DFT results

Formula  Symmetry  Theory  Computed electronic band gap [eV]
La6N5F3  R-3m  hybrid DFT (HSE06)  1.38